| Crystal | Symmetry | Method | Result |
|---|---|---|---|
| K2PtF6 | P-3m1 | an optimally tuned hybrid (PBE-based) | tuned short-range exact-exchange admixture 41.8 %; mean-square spread of the Wannier orbital chosen for optimal tuning 2.50 Å² |
| ordered Cs0.5Na0.5Pd2Ge2 | Pmc2_1 | r2SCAN | V/N 22.7 Å³ per atom |